Crystal & Symmetry & Theory & Upper limit of the r2SCAN phonon spectrum [cm-1] & Lowest r2SCAN phonon frequency at zone-boundary points q = G/2 (negative if imaginary) [cm-1] & First phonon band gap edge ratio from r2SCAN (upper/lower, 1 when there is no gap) & Volumetric heat capacity at 298 K in the harmonic approximation (r2SCAN) [MJ/(m³·K)] \\
\hline
ScTaGe & #129 & r²SCAN, harmonic & 243 & 45 & 1 & 2.054 \\